r²SCAN predicts that a Zn dopant on an Al site paired with an Y dopant on an Al site in wurtzite AlN (P6₃mc) (charge -1, atom: Y with 5 N at 2.15 to 2.99 Å, part of the defect) has a net Bader charge on Y in the ground state of 1.95 e.